DFT results

With r²SCAN+rVV10, we obtain for Y<sub>2</sub>Bi in No. 129 a density of 7.29 g/cm³, an E<sub>compound</sub> − E<sub>competing</sub> phases of 1 meV atom⁻¹, a crystal binding energy relative to isolated atoms of 4.53 eV per atom and a density of states at the Fermi level of 0.61 per eV per atom.
Calculations on MnSn<sub>2</sub>O<sub>6</sub> in No. 60 with r2SCAN yield a density of 6.58 g/cm³, an E<sub>compound</sub> − E<sub>competing</sub> phases of 45 meV atom⁻¹ and a crystal binding energy relative to isolated atoms of 4.82 eV per atom.
With r2SCAN, we obtain for Fe<sub>5</sub>Co in No. 123 a density of 8.09 g/cm³, an E<sub>compound</sub> − E<sub>competing</sub> phases of 1 meV atom⁻¹, a crystal binding energy relative to isolated atoms of 4.76 eV per atom and a density of states at the Fermi level of 0.53 per eV per atom.
With r2SCAN, we obtain for BaSi4O9 in P321 a density of 3.98 g/cm³, an E<sub>compound</sub> − E<sub>competing</sub> phases of 30 meV atom⁻¹ and a crystal binding energy relative to isolated atoms of 6.39 eV per atom.
Calculations on Ni3MnO6 in Cmmm with r²SCAN+U yield a density of 5.70 g/cm³, an E<sub>compound</sub> − E<sub>competing</sub> phases of 190 meV atom⁻¹ and a density of states at the Fermi level of 0.33 per eV per atom.
Calculations on Fe<sub>9</sub>Co<sub>7</sub> in No. 221 with r2SCAN yield a density of 8.30 g/cm³, an E<sub>compound</sub> − E<sub>competing</sub> phases of -5 meV atom⁻¹, a crystal binding energy relative to isolated atoms of 4.90 eV per atom and a density of states at the Fermi level of 0.21 per eV per atom.
Calculations on Sr<sub>2</sub>Ru<sub>3</sub>O<sub>8</sub> in No. 12 with r2SCAN yield a density of 5.60 g/cm³, an E<sub>compound</sub> − E<sub>competing</sub> phases of 39 meV atom⁻¹ and a crystal binding energy relative to isolated atoms of 5.29 eV per atom.
Calculations on Y<sub>5</sub>Ga<sub>2</sub>O<sub>2</sub> in No. 74 with r2SCAN yield a density of 5.15 g/cm³, an E<sub>compound</sub> − E<sub>competing</sub> phases of 111 meV atom⁻¹, a crystal binding energy relative to isolated atoms of 5.24 eV per atom and a density of states at the Fermi level of 0.42 per eV per atom.